NaAgC2 [P4/mmm, no. 123] | vdW-DF2 | hole conductivity effective mass (directional harmonic mean): 0.998 m_e | G_VRH: 17.20 GPa | Young's modulus (Voigt–Reuss–Hill average): 44.55 GPa | elastic stiffness constant C11: 42.49 GPa | elastic stiffness constant C12: 11.26 GPa